amorphous InGaZnO4 with 6.9 OH per nm², band of the antisymmetric Mo-O stretch of O bonded to Mo (one mode per cell) at the reacting site before the step O-MoO2Cl* + H2O → O-MoO2(OH)* + HCl (earlier: MoO2Cl2 binds at O-H and loses Cl as HCl), 1.2 nm² cell
functional: PBEsol
remark: one small patch, and a learned potential made the glass
d_avg of the bonds involved in the stretching mode: 1.715 Å

hydroxylated α-cristobalite SiO2(101) (single silanols, 4.9 OH/nm²), band of the O-H stretch of weakly hydrogen-bonded OH bonded to In and Si (one mode per cell) at the reacting site before the step In-O-H* + HfCl4 → In-O-HfCl3* + HCl (earlier: InMe3 binds at O-H and loses Me as CH4, then H2O replaces the grafted group's Me with OH, releasing CH4 (twice)), 1.6 nm² supercell
functional: r2SCAN+rVV10
d_avg of the bonds involved in the stretching mode: 0.976 Å
Cartesian force constant of the bonded pair projected onto the bond axis: 44.1 eV/Å²
hydrogen-bonded H···O separation: 2.28 Å